{"formula": "Ba2ZrSnSe6", "sg": "P4/mmm", "xc": "GGA-PBEsol", "lattice constant a [Å]": 5.232, "cell parameter along the c axis [Å]": 10.55, "crystallographic density Dx [g/cm^3]": 5.509, "⟨dNN⟩ [Å]": 2.826}